Compound, Symmetry, System, Method, Result
AlCrSm₂O₆, P4/mmm, at 4.5 GPa, PBE, lattice constant a 3.766 Å; lattice parameter c 7.568 Å; crystallographic density D_x 7.359 g/cc; average distance from each atom to its closest neighbor 2.030 Å; average nearest-neighbor distance at the 6-coordinate Cr site 1.891 Å
Hf2ZrTiO8, I-4, -1.2% biaxial strain in the (100) plane, PBEsol, lattice parameter c 10.23 Å; crystallographic density D_x 8.110 g/cc; average distance from each atom to its closest neighbor 1.964 Å; minimum distance from Ti to its nearest neighbors 1.834 Å; distance from Ti to its farthest first-shell neighbor 1.871 Å; ε_⊥ (normal to the (100) plane) 0.834 %